Calculated properties

## monoclinic Na<sub>4</sub>CuAgP<sub>2</sub> (C2/m)
r2SCAN meta-GGA results
electron effective mass m<sub>e</sub>* at 5° from c: 0.13 m_0
conduction-band effective mass 5° off the bc-plane normal: 0.90 m_0
electron m* (∥ b): 0.98 m_0

## orthorhombic ordered Rb<sub>0.5</sub>Li<sub>0.5</sub>Br<sub>0.5</sub>Cl<sub>0.5</sub> (Cmcm)
r2SCAN+rVV10 results
m<sub>e</sub>*[100]: 0.40 m_0
electron m* (∥ c): 0.40 m_0
electron m* (∥ b): 0.42 m_0

## monoclinic Na<sub>2</sub>TlPuO<sub>6</sub> (P2<sub>1</sub>/c)
r2SCAN meta-GGA results
electron effective mass at 6° from the a axis: 2.1 m_0
electron m* (∥ b): 2.1 m_0
conduction-band effective mass at 6° from the normal to the (001) plane: 4.5 m_0

## tetragonal Ra<sub>2</sub>PoF<sub>2</sub> (I4/mmm)
r2SCAN+rVV10 results
in-plane (ab) electron effective mass: 0.20 m_0
electron m* (∥ c): 0.23 m_0

## orthorhombic CsCaI<sub>3</sub> (Pnma)
r2SCAN+rVV10 results
electron m* (∥ b): 0.58 m_0
m<sub>e</sub>*[100]: 1.1 m_0
electron m* (∥ c): 1.1 m_0

## monoclinic KFeS<sub>2</sub> (C2/c)
r2SCAN meta-GGA results
electron effective mass m<sub>e</sub>* at 4° from c: 2.2 m_0
conduction-band effective mass 4° off the bc-plane normal: 10 m_0
electron m* (∥ b): 25 m_0

## rhombohedral CsRbAuI (R3m)
r2SCAN+rVV10 results
in-plane (ab) electron effective mass: 0.53 m_0
electron m* (∥ c): 0.34 m_0

## monoclinic C<sub>12</sub>N<sub>2</sub>Br<sub>2</sub>F<sub>8</sub> (P2<sub>1</sub>/c)
r2SCAN+rVV10 results
electron effective mass at 6° from [101]: 4.7 m_0
electron m* (∥ b): 26 m_0
electron effective mass at 3° from [10−1]: 32 m_0

## Na2CdPt2O6 (C2/m)
r2SCAN meta-GGA results
electron m* (∥ b): 1.3 m_0
electron effective mass at 15° from the a axis: 1.5 m_0
conduction-band effective mass at 15° from the normal to the (001) plane: 3.1 m_0

## triclinic KZn2(HPO4)(PO4) (P-1)
r2SCAN meta-GGA results
conduction-band effective mass 16° off the ac-plane normal: 0.51 m_0
electron effective mass at 14° from the a axis: 0.54 m_0
conduction-band effective mass at 7° from the normal to the (001) plane: 0.59 m_0

## monoclinic KCuF<sub>4</sub> (P2<sub>1</sub>/c)
r2SCAN meta-GGA results
electron m* (∥ b): 1.8 m_0
electron effective mass m<sub>e</sub>* at 4° from c: 7.6 m_0
conduction-band effective mass 4° off the bc-plane normal: 23 m_0

## orthorhombic Ba<sub>6</sub>Bi<sub>2</sub>Te<sub>3</sub>O<sub>18</sub> (Immm)
r2SCAN meta-GGA results
m<sub>e</sub>*[100]: 0.38 m_0
electron m* (∥ b): 0.62 m_0
electron m* (∥ c): 0.77 m_0

## rhombohedral FrMnF<sub>3</sub> (R-3m)
r2SCAN+U results
in-plane (ab) electron effective mass: 0.41 m_0
electron m* (∥ c): 0.40 m_0

## orthorhombic Sn<sub>2</sub>IF<sub>3</sub> (Cmcm)
r2SCAN meta-GGA results
m<sub>e</sub>*[100]: 0.42 m_0
electron m* (∥ c): 0.45 m_0
electron m* (∥ b): 2.1 m_0

## K2CuPdF6 (I4/mmm)
r2SCAN meta-GGA results
in-plane (ab) electron effective mass: 3.1 m_0
electron m* (∥ c): 1.7 m_0

## monoclinic Na<sub>2</sub>Sc<sub>2</sub>MoO<sub>6</sub> (C2/m)
r2SCAN+U results
electron effective mass at 6° from [101]: 2.6 m_0
electron m* (∥ b): 3.0 m_0
electron effective mass at 3° from [10−1]: 8.5 m_0